- m-HfO2, Nb at the Hf position, M_tot = 1 μ_B at q = 0, M_tot = 2 μ_B at q = -1: HSE06 (remark: such energies were too low in their lab check) vertical emission energy if radiative (electron capture at charge 0) 0.29 eV, vertical photoionization energy (electron release from charge -1) 2.11 eV
- α-quartz SiO2 (P3221), vacancy of Si, net spin 1 μB at charge -1 and 0 μB at charge -2, in a metastable form at charge -1: HSE06 (remark: one charge is never the lowest (negative U); such energies were too low in their lab check) vertical emission energy if radiative (electron capture at charge -1) 2.49 eV, vertical photoionization energy (electron release from charge -2) 5.24 eV, vertical emission energy if radiative (hole capture at charge -2) 2.58 eV, vertical photoionization energy (hole release from charge -1) 5.33 eV
- 4H-SiC, Co interstitial defect, total magnetization (μB): 2 for q = +1, 1 for q = 0, metastable minimum for q = +1: DD-r²SCAN (remark: one charge is never the lowest (negative U); such values missed their lab check) vertical emission energy if radiative (electron capture at charge +1) 1.34 eV, vertical photoionization energy (electron release from charge 0) 2.25 eV, vertical emission energy if radiative (hole capture at charge 0) 1.26 eV, vertical photoionization energy (hole release from charge +1) 2.17 eV
- Si, Zn interstitial defect, M_tot = 1 μ_B at q = +1, M_tot = 0 μ_B at q = 0: HSE06 (remark: such energies were too low in their lab check) vertical emission energy if radiative (electron capture at charge +1) 0.41 eV, vertical photoionization energy (electron release from charge 0) 0.43 eV, vertical emission energy if radiative (hole capture at charge 0) 0.71 eV, vertical photoionization energy (hole release from charge +1) 0.73 eV